Computed values

| compound | space group | system | theory | remark | result |
|---|---|---|---|---|---|
| a-Si3N4 surface bearing 4.3 NH2 groups and 4.3 NH groups per nm² | - | reaction [C5H7O2]* + TiCl4 → Cl* + [C5H7O2]TiCl3 at a full inhibitor layer of acetylacetone (enol) (bound by Hacac + NH2* → C5H7O2* + NH3; 3.4 per nm²), less one molecule per cell,, 1.16 nm² cell, gas at 10 Pa | transition-state theory on r2SCAN+rVV10 | not checked against measurements; its edge-sharing tetrahedra may be unusually reactive; one patch of a glass that a learned potential made; the slab has a lower form; with estimated vibrations | log10 of the prefactor of the reaction from the adsorbed state in s⁻¹ (250 °C) 13.1; log10 of the rate constant of the reaction from the adsorbed state in s⁻¹ (250 °C) -13.9 |
| HfO2 (hafnium dioxide) | - | O primary knock-on atom (PKA), monoclinic baddeleyite structure, axes a < b < c, β = 99°, bonded to 4 Hf, 192-atom cell at 0 K, kicked along [-1 0.34 0.28], 20° from pointing at a bonded neighbour, on a line that passes 0.7 Å from the Hf atom 2.0 Å ahead, one trajectory after a recoil of 29.7 eV | RPBE on r2SCAN geometries | not checked against measurements | energy stored in the relaxed damage 4.79 eV |
| an N vacancy near the interface of Si3N4 on the polar faces of GaN | - | 1.5 Å into the amorphous Si3N4 from interface 1, the Ga face, (0001), of GaN against Si3N4, total charge +1, reaction: the N vacancy + H2 → 2 H on its cations | HSE06 + transition-state theory with a kT/h prefactor | one path at one site in one model; the bonds that change differ from those named; not checked against measurements | log10 of the zero-point-corrected forward rate per second (at 125 °C) 6.1; log10 of the zero-point-corrected forward rate per second (at 400 °C) 9.1; log10 of the zero-point-corrected reverse rate per second (at 125 °C) 1.3; log10 of the zero-point-corrected reverse rate per second (at 400 °C) 6.3 |
| exchange equilibrium [SnF2(OH)4]^2- + HF <=> [SnF3(OH)3]^2- + H2O in aqueous medium | - | - | r2SCAN-D4/SMD//B3LYP-D4 with no outer waters | not checked against measurements, and ωB97M-V/SMD's mean absolute error on binding constants is 8.1 log units | log10 of the equilibrium constant at 25 °C 10.5 |
| gas-phase EI fragmentation HfBr4 + e⁻ → [HfBr3]⁺ + Br + 2e⁻ | - | - | B2GP-PLYP-D3(BJ)//ωB97X-D3(BJ) | not checked against measurements | thermochemical threshold energy at 0 K 12.13 eV |
| reaction Mo((CH3)3CN)2(N(CH3)2)N* → Mo((CH3)3CN)2N* + N(CH3)2* on Mo/N-terminated β-Mo2N(001) | - | - | r2SCAN+rVV10//rev-vdW-DF2 | the same calculation in rev-vdW-DF2 missed its lab check; the program warned about an electronic state | activation barrier from the adsorbed reactant 0.77 eV |
| bare NiAl(110) | - | surface Al atom (bonded to 6 Ni and 4 Al, and to S of the adsorbate; level with the adsorbate-free surface's top heavy atom; one of 2 alike) beside reacted COS (split into CO (on Ni) and S (on Al and Ni)), coverage 1.08 per nm² | r2SCAN ΔSCF on r2SCAN+rVV10 geometries | its lab check passed, but had no case like this; its calibration, in a metal, may not carry over; other products may be lower | core-level Al 2p3/2 binding energy (from the Fermi level, calibrated to one measured line) 72.79 eV |
| hexagonal AlB2 (aluminum diboride) | P6/mmm, No. 191 | - | r2SCAN + Boltzmann transport | this method missed its lab check | phonon-limited resistivity at 295 K (along a) 4.08 μΩ cm; phonon-limited resistivity at 295 K (along c) 3.44 μΩ cm; phonon-limited resistivity at 295 K (averaged over directions) 3.84 μΩ cm |
| O2 adsorbed on bare RuO2(110) | - | coverage 0.85 per nm², intact | vdW-DF2 | the same calculation in r2SCAN+rVV10 missed its lab check | adsorption energy (negative if bound) -1.09 eV |
| LaF3(0001) | - | reaction La* + 3 F* + 3 Zn(C2H5)2(g) → La vacancy + La(C2H5)3(g) + 3 ZnF(C2H5)(g) at a top La atom (originally bonded to 9 F), 1.33 nm² cell | RPBE//r2SCAN+rVV10 | r2SCAN+rVV10 missed its lab check on which materials etch | overall reaction energy per atom removed 7.67 eV |
| SiO2(101) (α-cristobalite, single SiOH: 4.9 nm⁻²) | - | C atom (in C2H6InO3; bonded to 2 H, O and In) of the adsorbed product of the step O-InMe2* + O3 → O-InMe(CH2-OOOH)* (earlier: InMe3 binds at O-H and loses Me as CH4), coverage 0.61 per nm² | r2SCAN ΔSCF on r2SCAN+rVV10 geometries | its lab check passed, but had no case like this; the product may have lower forms | core-level C 1s binding energy (from the vacuum level of the adsorbate-free surface, calibrated to one measured line) 290.78 eV |
| fcc iridium | - | tin–vacancy pair moving on the iridium sublattice, path: the lowest for long-range travel | PBEsol | this method missed its lab check | migration barrier at a hydrostatic volume change of -1.5% 3.157 eV; migration barrier at a hydrostatic volume change of +1.5% 2.930 eV; migration barrier at -2% biaxial strain in the (111) plane in the most favourable orientation 3.208 eV; migration barrier at +2% biaxial strain in the (111) plane in the most favourable orientation 2.774 eV; migration barrier at -1% strain under uniaxial stress along [100] in the most favourable orientation 3.010 eV; migration barrier at +1% strain under uniaxial stress along [100] in the most favourable orientation 2.894 eV |
| gas-phase reaction Sn(nPr)Cl3 → SnCl3 + nPr | - | - | a collision-limit estimate on PBE0-D3(BJ) | not checked against measurements | log10 of an upper bound on the high-pressure rate constant in s⁻¹ (200 °C) -9.5; log10 of an upper bound on the high-pressure rate constant in s⁻¹ (300 °C) -4.4; log10 of an upper bound on the high-pressure rate constant in s⁻¹ (400 °C) -0.8 |
| polar orthorhombic (Pca21) ZrO2 with Sr on 3.12% of the cation sites and compensating vacancies on 1.56% of the O sites | - | (001) film at +3% biaxial strain, one quasi-random Zr31SrO63 cell, uniform polarization reversal with the polar and spacer layers swapping roles | LDA | not checked against measurements | energy of the reversed state relative to the start, with the dopants left in place 12.2 meV per formula unit; spontaneous polarization (half the charge switched along c) 41.9 μC/cm² |
| SiO2 on Si0.75Ge0.25(001) strained to Si | - | Si dangling bond (backed by two Si and one Ge, a centre of the Pb family) near the interface, 0.9 Å into the Si0.75Ge0.25 from interface 1, total charge +1, reaction: Si-H + H in a bond of the channel → bare Si + H2 | HSE06 | one path at one site in one model; the reactants have a lower arrangement; this method missed its lab check | forward barrier 0.90 eV; reaction energy (final less initial state) 0.29 eV |
| pair of neutral Cr and In atoms in vacuum | - | lowest electronic state found, relative to the separate atoms | scalar-relativistic CCSD(T) | not checked against measurements | interaction energy (1.5 Å apart) 20.44 eV; interaction energy (1.6 Å apart) 13.69 eV; interaction energy (1.8 Å apart) 5.843 eV; interaction energy (2 Å apart) 2.203 eV; interaction energy (2.2 Å apart) 0.175 eV; interaction energy (2.4 Å apart) -0.689 eV |
| freestanding (100)-oriented Hf0.5Zr0.5O2 thin film 6 cation layers thick, cut from the ferroelectric orthorhombic Pca2_1 phase | - | polar axis c, Hf and Zr in alternate planes, with 2 HCl taken up on each face per 26 Å² cell | r2SCAN+rVV10 | the same calculation in HSE06 missed its lab check; sensitive to the arrangement of H; the k-mesh can miss a band edge | ionisation energy (from the bulk band edge, polarization's positive face) 8.69 eV; ionisation energy (from the bulk band edge, polarization's negative face) 8.93 eV |
| symmetrical tilt grain boundary (30-32)[1-210] in hcp rhenium | - | - | RPBE | not checked against measurements | work of separation 4.90 J/m² |
| reaction cyclo[CH2CH2CH2CH2CH2]* → cyclo[CH2CH2CH2CH2CH]* + H* on Al-terminated RuAl(100) | - | - | rev-vdW-DF2 | - | C-H distance in the transition state (breaking bond) 1.54 Å; magnitude of the transition state's imaginary frequency (rigid slab) 1278 cm-1; net Bader charge on the adsorbate in the transition state -0.70 e; zero-point correction to the forward barrier -0.18 eV |
| gas-phase reaction BMe2(NHiPr) → BMe2 + NHiPr | - | - | a collision-limit estimate on PBE0-D3(BJ) | not checked against measurements | log10 of an upper bound on the high-pressure rate constant in s⁻¹ (200 °C) -38.0; log10 of an upper bound on the high-pressure rate constant in s⁻¹ (300 °C) -27.7; log10 of an upper bound on the high-pressure rate constant in s⁻¹ (400 °C) -20.5 |
| the reaction CCCC* → 2 C2* on Si-terminated C54-TiSi2(111) | - | - | harmonic transition-state theory on rev-vdW-DF2 | this method missed its lab check on barriers; the surface itself rearranges | log10 of the forward rate constant in s⁻¹ (200 °C) 1.1; log10 of the forward rate constant in s⁻¹ (300 °C) 3.2; log10 of the forward rate constant in s⁻¹ (400 °C) 4.8; log10 of the backward rate constant in s⁻¹ (300 °C, per site at unit coverages) 3.5 |
| Ag in place of one Ru atom 2.3 Å below the stepped Ru(10-15) surface | - | - | r2SCAN+rVV10 on rescaled rev-vdW-DF2 geometries | the same calculation in rev-vdW-DF2 missed its lab check on pure metals | substitution energy (Ag taken from solid Ag, Ru returned to solid Ru) 1.92 eV; segregation energy (from the like site 3.9 Å deep, negative if this site is favored) 0.17 eV |
| cubic Ge (germanium) | Fd-3m, No. 227 | Sb_Ge at a Lomer edge dislocation, Burgers vector 1/2⟨110⟩, line along ⟨110⟩, glide plane (001), core structure: 5/7 ring, one defect per 16.1 Å of line | HSE06 on r2SCAN geometries | the same calculation in r2SCAN missed its lab check in Si; an electronic state is unsure; the crystal between the cell's cores is strongly sheared | binding energy to the dislocation (positive if they attract, Fermi level 0.05 eV above the valence band) 0.35 eV; binding energy to the dislocation (positive if they attract, Fermi level 0.14 eV above the valence band) 0.35 eV |
| bare Cu2O(111) | - | ordered monolayer of the phosphonic acid C10H6F17O3P (R-PO(OH)2 → RPO3H* + H*, R = 1H,1H,2H,2H-perfluorodecyl, H* on a surface anion), 3.23 molecules per nm², 1 per cell | rev-vdW-DF2 | this kind of calculation missed its lab check; a non-stoichiometric surface may be more stable; includes a rearrangement of the surface | monolayer thickness (from the uncoated surface's top atom to the molecules', not counting H) 13.7 Å |
| gas-phase abstraction Rh(C2H4)2(acac) + CH3 → Rh(CH3C(O)CHC(CH2)O)(C2H4)2 + CH4 | - | acac: acetylacetonate | PW6B95-D3(BJ)//ωB97X-D3(BJ) | the same calculation in ωB97M-V missed its lab check on transition metals' reaction enthalpies | reaction enthalpy at 298 K -51.6 kJ/mol |
| boundary in a bicrystal of MnP-type NiSi twinned on (212) | - | - | r²SCAN | - | shortest Ni-Ni distance 2.32 Å; shortest Ni-Si distance 2.17 Å; shortest Si-Si distance 2.44 Å |
| sublimation 1/4 Cu4(hmds)4(s) → CuC6H18NSi2(g) | - | molecular crystal, space group P2/c, 2 formula units per primitive cell | rev-vdW-DF2 | this method missed its lab check on differences between like compounds; this functional's sublimation energies depend on the pseudopotentials | static sublimation energy (no vibrations) 278.8 kJ/mol; sublimation enthalpy at 298 K (estimated as the static energy minus 2RT) 273.8 kJ/mol |
| freestanding (111)-oriented ZrO2 thin film 8 cation layers thick, cut from the ferroelectric orthorhombic Pca2_1 phase | - | polar axis c, with 1 × (OH⁻ added on the positive face and H⁺ added on the negative face) per 46 Å² cell | r2SCAN+rVV10 | not checked against measurements; sensitive to the arrangement of H; the k-mesh can miss a band edge | ionisation energy (polarization's positive face) 6.53 eV; ionisation energy (polarization's negative face) 5.99 eV; electron affinity (polarization's positive face) 2.55 eV; electron affinity (polarization's negative face) 2.01 eV; computed band gap (counting any surface states) 3.97 eV |
| aqueous cleavage of the Si-O bond of Si(CH3)2(OSi(CH3)3)-OSi(CH3)3 by acid hydrolysis with H3O⁺ | - | 3 further explicit waters, etchant at 1 mol/L, direct path with no adduct | LC-ωPBE-D3(BJ)/SMD//B3LYP-D4 | this method missed its lab check; probably too high, as the hydronium must stay beside the bond | Gibbs energy of the reactant complex relative to the separated reactants (25 °C) 23.7 kJ/mol; Gibbs energy of the product complex relative to the separated reactants (25 °C) 36.6 kJ/mol |
| gas-phase reaction VO(OMe)3 → VO(OMe)2 + OMe | - | - | a collision-limit estimate on ωB97M(2)//PBE0-D3(BJ) | not checked against measurements | log10 of an upper bound on the high-pressure rate constant in s⁻¹ (200 °C) -22.1; log10 of an upper bound on the high-pressure rate constant in s⁻¹ (300 °C) -14.8; log10 of an upper bound on the high-pressure rate constant in s⁻¹ (400 °C) -9.7 |
| otherwise H-covered Si(110) | - | reaction SnH3* → SnH* + H2(g) (elimination from an adsorbed fragment; the group's H leaves with one of its own H atoms) at two bonded surface atoms (Ge-SnH3 and Ge-H), 1.25 nm² cell | r2SCAN+rVV10 | the surface rearranged as it relaxed | H-H distance at the transition state (a bond that the reaction forms) 1.21 Å; Sn-H distance at the transition state (a bond that the reaction breaks, shorter of two) 1.85 Å; Sn-H distance at the transition state (a bond that the reaction breaks, longer of two) 1.98 Å; lower bound on the transition state's imaginary frequency 1059 cm-1 |
| surface reaction MoF6_ads → MoF5_ads + F_ads on single-crystal Mo(111) | - | - | harmonic transition-state theory on optB88-vdW//rev-vdW-DF2 | the same calculation in rev-vdW-DF2 missed its lab check on barriers; the saddle is mainly another motion than the bond's breaking | log10 of the forward rate constant in s⁻¹ (200 °C) 10.6; log10 of the forward rate constant in s⁻¹ (300 °C) 10.7; log10 of the forward rate constant in s⁻¹ (400 °C) 10.8; log10 of the backward rate constant in s⁻¹ (300 °C, per site at unit coverages) -6.5; log10 of the reaction probability per collision from the gas (300 °C) 0.0 |